Calculated properties

Compound  System  Theory  Remark  Result
Ba₂ZrO₄ in the Ruddlesden-Popper structure  (001) film at 0% biaxial strain, space group P42/ncm, the ideal Ruddlesden-Popper cell's axes a ≤ b, single domain at 0 K and fixed strain  DFT (PBEsol)  not checked against measurements; functionals give different space groups  effective dielectric constant perpendicular to the film plane over a ±1 MV/cm field range 20.9; electric-field-induced polarisation normal to the film plane at 1 MV/cm 1.76 μC/cm²; energy density ∫E dP on charging to 1 MV/cm along the surface normal 0.89 J/cm³
neutral B atom interacting with a neutral Rb atom in vacuum  lowest electronic state found, relative to the separate atoms  scalar-relativistic MP2  not checked against measurements  energy relative to the separated atoms at R = 0.9 Å 70.21 eV; energy relative to the separated atoms at R = 1 Å 45.61 eV; energy relative to the separated atoms at R = 1.1 Å 29.80 eV; energy relative to the separated atoms at R = 1.2 Å 19.74 eV; energy relative to the separated atoms at R = 1.3 Å 13.35 eV; energy relative to the separated atoms at R = 1.4 Å 9.239 eV